Computed values

monoclinic LiCoFeO3 (C2)
functional: DFT-LDA
net magnetic moment: 0.18 μB per atom

G-phase MnAl12, +1.5% biaxial strain in (001), no Poisson relaxation
functional: r²SCAN
mean distance to the nearest neighbour: 2.662 Å
shortest distance from Mn to its first shell of neighbours: 2.653 Å
longest distance from Mn to its first shell of neighbours: 2.669 Å

triclinic IrPd2Ge4 (P-1), [001] axis strained uniaxially by -2%
functional: r²SCAN
density of states within about 0.2 eV of the Fermi level: 0.298 states/eV per atom
energy relative to the unstrained cell: 3.137 meV/atom
uniaxial stress, positive in tension: -2.899 GPa

monoclinic SrHOI (C2/m), using the SrHOBr cell parameters
functional: GGA-PBEsol
computed smallest direct gap: 4.323 eV

C10H6Cl2N2S2 (P-1), at 1 GPa
functional: r2SCAN+D3(BJ)
remark: doubtful
hole mass (harmonic mean over directions): 4.580 m_e

monoclinic Hf3TiRh4Si4 (Pm)
functional: GGA-PBEsol
computed band gap: 0.00 eV

tetragonal Rb2GeBr2I2 (I4/mmm)
functional: DFT-LDA
volume: 35.7 Å³ per atom

rhombohedral Cu3AgAl3 (R3)
functional: EAM (force field)
volume: 15.0 Å³ per atom

Sc5SnS4 (I4/m)
functional: GGA-PBEsol
formation energy: -1.66 eV per atom

tetragonal LuScCu2O2Se2 (P4mm)
functional: LC-ωPBE
computed band gap: 6.94 eV

orthorhombic Be2Zn2STe3 (Pmm2), at 2 GPa
functional: mBJ
computed smallest direct gap: 2.309 eV

trigonal InAl5As4Bi2 (P3m1)
functional: SOGGA
density of states within about 0.4 eV of the Fermi level: 0.184 states/eV per atom
shear modulus (Hill average): 18.21 GPa
Young's modulus (Hill average): 49.41 GPa
elastic constant C11: 82.51 GPa
elastic constant C12: 42.47 GPa
elastic constant C13: 41.97 GPa

rhodochrosite (MnCO3) (R-3c), +1% uniaxial strain along [0001]
functional: GGA-PBEsol
largest spin moment on one atom: 4.452 μB
energy relative to the unstrained cell: 0.358 meV/atom
uniaxial stress, positive in tension: 0.924 GPa
experimental value: unstrained MnCO3 (calcite, R-3c): ordered moment 5 μB (for Mn)

rutile SnO2 (P42/mnm), (100)-plane biaxial strain: -3%
functional: GGA-PBEsol
computed smallest direct gap: 1.377 eV
experimental value: unstrained SnO2 (rutile, P42/mnm): band gap 3.7 eV

monoclinic MgSn2HgSe4 (P2/m)
functional: PET-OMat-S (machine-learned potential)
remark: without LO-TO splitting
highest zone-center phonon frequency: 192 cm⁻¹

tetragonal BaIn4GeSi2 (P4/mmm)
functional: GGA-PBEsol
volume: 25.2 Å³ per atom